Calculations on the neutral point defect Auᵢ in AgAu₂SrZn₂ [#164] (vs. pure elements, 36 atoms/cell) with r²SCAN+D3(BJ)-ATM (remark: doubtful: it includes the strain energy of another functional's geometry) yield a ΔEf of 0.6 eV.
With rev-vdW-DF2, we obtain for the neutral point defect V_Ge (site 2 of 7) in CGe₁₃ [#119] (28-atom supercell, C-rich conditions) (remark: doubtful: it includes the strain energy of another functional's geometry) a ΔEf of 1.7 eV.
With vdW-DF3-opt1, we obtain for the neutral point defect Pd_Ti in PdS₈Ti₄ [#119] (vs. pure elements, 26 atoms/cell) a ΔEf of 3.5 eV.
With HSE, we obtain for the neutral point defect V_N (site 3 of 8) in Al₃GaIn₄N₈ [#8] (vs. pure elements, 32 atoms/cell) (remark: doubtful: it includes the strain energy of another functional's geometry) a ΔEf of 4.1 eV.
With r²SCAN, we obtain for the neutral point defect V_O in Br₄OTlW [#12] (vs. pure elements, 28 atoms/cell) (remark: doubtful: it includes the strain energy of another functional's geometry) a ΔEf of 5.5 eV.
Calculations on the neutral point defect V_Co in B₂Co₂La [#139] (vs. pure elements, 25 atoms/cell) with DFT-LDA (remark: doubtful: it includes the strain energy of another functional's geometry) yield a ΔEf of 3.5 eV.
With r²SCAN, we obtain for a neutral H interstitial in La2PtPdP2 [P-6m2] (24-atom cell, from the pure elements) a ΔEf of 0.2 eV.
Calculations on the neutral point defect V_O (next to 1 Al and 1 Hf) in Al₂HfO₉Sr₃ [#164] (vs. pure elements, 45 atoms/cell) with SevenNet-l3i5 (machine-learned potential) yield a ΔEf of 0.1 eV.
Calculations on the neutral point defect V_Mo (next to 3 S and 3 Se) in Mo₃ReS₄Se₄ [#44] (vs. pure elements, 24 atoms/cell) with rVV10 yield a ΔEf of 4.7 eV.
Calculations on the neutral point defect V_C in AsAuC₂Mn₄ [#187] (vs. pure elements, 32 atoms/cell) with SevenNet-0 (machine-learned potential) yield a ΔEf of 0.5 eV.
With SevenNet-0 (machine-learned potential), we obtain for the neutral point defect V_Zn (site 5 of 5) in PtSr₂Zn₇ [#115] (vs. pure elements, 30 atoms/cell) a ΔEf of 0.4 eV.
Calculations on the neutral point defect v_Nb in AlNb₂V₃ [#166] (vs. pure elements, 24 atoms/cell) with vdW-DF2 yield a ΔEf of 3.4 eV.
With GGA-PBEsol, we obtain for a neutral Te vacancy (site 2 of 3) in Mg2Cd3HgTe6 [P-4m2] (24-atom cell, from the pure elements) a ΔEf of 2.6 eV.
With r²SCAN+SOC, we obtain for the neutral point defect V_C (next to 4 Mo and 2 W) in C₃Mo₅W [#8] (vs. pure elements, 36 atoms/cell) (remark: doubtful: it includes the strain energy of another functional's geometry) a ΔEf of 0.4 eV.
With GGA-PBEsol, we obtain for a neutral Mn vacancy (site 1 of 3) in Mn3WO6 [R3] (40-atom cell, from the pure elements) a ΔEf of 0.6 eV.
With r²SCAN+D3(BJ), we obtain for the neutral point defect V_Se (site 3 of 3) in HfSe₃TaTe [#156] (vs. pure elements, 24 atoms/cell) a ΔEf of 3.8 eV.